{"formula": "orthorhombic Zr4CO", "sg": "Pnc2", "xc": "r²SCAN", "real dielectric function ε1(633 nm)": 2.5, "imaginary part of the dielectric constant at a wavelength of 633 nm": 16}
{"formula": "hexagonal Sc4MgC2Sb", "sg": "P-6m2", "xc": "r²SCAN", "real dielectric function ε1(633 nm)": 0.22, "imaginary part of the dielectric constant at a wavelength of 633 nm": 11}
{"formula": "monoclinic Y6CuSe5", "sg": "C2/m", "xc": "r²SCAN", "real dielectric function ε1(633 nm)": -1.1, "imaginary part of the dielectric constant at a wavelength of 633 nm": 7.1}
{"formula": "monoclinic Y4Mg3Rh2", "sg": "P2/m", "xc": "r²SCAN", "real dielectric function ε1(633 nm)": -5.5, "imaginary part of the dielectric constant at a wavelength of 633 nm": 16}
{"formula": "monoclinic Sc2Pd3Zn2", "sg": "C2/m", "xc": "r²SCAN", "real dielectric function ε1(633 nm)": -6.0, "imaginary part of the dielectric constant at a wavelength of 633 nm": 13}
{"formula": "orthorhombic Sr6Au5P", "sg": "Immm", "xc": "r²SCAN", "real dielectric function ε1(633 nm)": -3.0, "imaginary part of the dielectric constant at a wavelength of 633 nm": 10}
{"formula": "tetragonal BaMgAgAs2", "sg": "I-4m2", "xc": "r²SCAN", "real dielectric function ε1(633 nm)": 5.7, "imaginary part of the dielectric constant at a wavelength of 633 nm": 6.3}
{"formula": "AlB2-type YbB2", "xc": "r²SCAN", "real dielectric function ε1(633 nm)": -2.3, "imaginary part of the dielectric constant at a wavelength of 633 nm": 8.3}
{"formula": "tetragonal FeNiRh", "sg": "I4mm", "xc": "r²SCAN", "real dielectric function ε1(633 nm)": -6.0, "imaginary part of the dielectric constant at a wavelength of 633 nm": 27}
{"formula": "monoclinic La4PNTe2", "sg": "P2/m", "xc": "r²SCAN+rVV10", "real dielectric function ε1(633 nm)": 6.0, "imaginary part of the dielectric constant at a wavelength of 633 nm": 3.2}
{"formula": "tetragonal Na3Ba(O2)4", "sg": "I4/mmm", "xc": "r²SCAN", "real dielectric function ε1(633 nm)": 0.90, "imaginary part of the dielectric constant at a wavelength of 633 nm": 0.03}
{"formula": "orthorhombic Mg2NbIr3", "sg": "Cmmm", "xc": "r²SCAN", "real dielectric function ε1(633 nm)": 7.6, "imaginary part of the dielectric constant at a wavelength of 633 nm": 20}